Computed values

compound & symmetry & case & method & remark & result \\
\hline
InS & Pnnm & Na on In's site & the study of a defect (r2SCAN, against HSE06's band edges) & - & ΔEf of the defect at midgap under optimal growth conditions for its formation 2.40 eV \\
(011)-oriented BeGaTa surface & Imma & - & DFT-r2SCAN & - & surface energy per unit area 2.09 J/m² \\
Cu16Hg7ReS8Si8Te24 & Cm & - & r2SCAN+rVV10 & - & maximum local magnetic moment 0.38 μ_B; Js 0.00 T; abs(P(EF)) 0.00 %; ferromagnetic stabilization energy relative to the lowest competing magnetic order -4 meV per magnetic atom \\
Bi2O4Zn & C2/m & - & r2SCAN+rVV10 & - & magnetic moment 0.00 Bohr magnetons per atom \\
(11-2)-oriented CaGeLa2O6 surface & P2_1/c & - & DFT-r2SCAN & - & surface energy per unit area 0.98 J/m² \\
Hf3InN & Pm-3m & - & DFT-r2SCAN & - & mass per unit volume 12.50 g/cm³; formation energy with respect to competing phases 165 meV per atom; crystal binding energy relative to isolated atoms 6.05 eV per atom; electronic density of states at the Fermi level N(EF) 0.57 per eV per atom \\
SiTe2Zr4 & I4/mcm & H_i center & DFT-r2SCAN & in a cell of 14 atoms & single-atom hydrogen binding energy in the host 0.07 eV; change in cell volume induced by one extra hydrogen atom 2.6 Å^3 \\
(12-32)-oriented MoO6Sr3 surface & R-3 & - & DFT-r2SCAN & - & r2SCAN E_ads(CH4, molecular) -0.22 eV \\
InS6Sc3 & R3 & - & r2SCANh & - & theoretical band gap 2.40 eV \\
GePb2Se2Te & P3m1 & - & G₀W₀@r2SCAN (with r2SCAN's spin-orbit coupling added) & - & theoretical lowest direct energy gap at the G0W0 level including spin–orbit interaction 0.60 eV; theoretical minimum direct gap minus fundamental gap from G0W0 with spin-orbit coupling 0.03 eV \\
As2SeS2 & R-3m & - & r2SCAN+D4 & - & bulk elastic modulus 39 GPa \\
(017)-oriented PdPt4 surface & Immm & - & DFT-r2SCAN & - & work function 5.46 eV \\